Simulation summary

1. C16H28Cl2N4PdS2 (P-1): r2SCAN+rVV10 elastic stiffness constant C$_{45}$ -1.6 GPa, elastic stiffness constant C$_{46}$ -1.6 GPa, elastic stiffness constant C$_{56}$ 1.3 GPa
2. Ba-Zn-Ga compound Ba$_2$Zn$_3$Ga (#69): r²SCAN average Bader charge of Ba 1.19 e, average Bader charge of Zn -0.51 e, average Bader charge of Ga -0.85 e
3. Ti$_4$GeAsN$_2$ (#187): r²SCAN avg. Bader vol. (Ti) 9.2 Å³, avg. Bader vol. (Ge) 21.8 Å³, avg. Bader vol. (As) 20.3 Å³, avg. Bader vol. (N) 11.9 Å³
4. Ba-Ag-In compound Ba$_5$AgIn$_2$ (#140): r²SCAN average Bader charge of Ba 0.96 e, average Bader charge of Ag -1.50 e, average Bader charge of In -1.61 e